First-principles data

We ran PBEsol on Cu_4 cluster on the clean GaAs(110) surface (most stable cluster geometry obtained, surface reaction not included) (remark: the same calculation in r2SCAN+rVV10 missed its lab check; an atom lies within the surface; includes a change of depth between the clusters; rests on an intact structure that is metastable against reacting with the surface) and found that its reaction energy for dissociation into adsorbed fragments of 2 and 2 atoms is 0.68 eV.
When Mo_4 on single-layer MoTe$_2$ (most stable cluster geometry obtained, surface reaction not included) is calculated with r2SCAN+rVV10 (remark: this method missed its lab check; rests on an intact structure that is metastable against reacting with the surface), the reaction energy for dissociation into adsorbed fragments of 2 and 2 atoms is 2.39 eV.